Q: What does r2SCAN+rVV10 give for the reaction SiCl2(g) + H* → SiHCl2* (insertion in a surface bond) at a surface Si atom on H-covered 3C-SiC(001)-2×1 (1.52 nm² cell) (remark: not checked against measurements)?
A: The ΔE‡ (from the adsorbed state) is 0.53 eV, the apparent barrier referenced to separated reactants is 0.08 eV, the Ea,rev is 1.81 eV and the overall activation energy, largest rise from any state to a later one is 0.53 eV.